First-principles data

BaPdSiGe2 (space group I4mm) (biaxial ε∥ = +1%, (100) plane) was studied in HSE06, where its DOS within ~0.2 eV of E$_{F}$ equals 0.324 states/eV per atom, its elastic strain energy equals 1.487 meV atom⁻¹ and its ⟨σ$_{∥}$⟩ (tension positive) equals 1.190 GPa. tetragonal ZrCoNiSi$_{2}$ (space group I-4m2) (+2% strain along the [001] axis, no transverse cell relaxation) was studied in HSE06, where its DOS within ~0.2 eV of E$_{F}$ equals 0.245 states/eV per atom, its spin polarization P close to the Fermi level equals 14.85 %, its highest spin moment of any atom equals 1.552 Bohr magnetons, its elastic strain energy equals 4.777 meV atom⁻¹ and its axial stress under uniaxial loading (tensile positive) equals 5.505 GPa. Within r2SCAN-L, orthorhombic ordered Ta$_{0.5}$Nb$_{0.5}$Sb (space group Pmm2) is found to have a DOS within ~0.2 eV of E$_{F}$ of 0.252 states/eV per atom. Within PBEsol, AuZn (space group P213) (remark: doubtful: the k-mesh, or the interpolation on it, may be too coarse) is found to have a DOS within ~0.2 eV of E$_{F}$ of 0.235 states/eV per atom.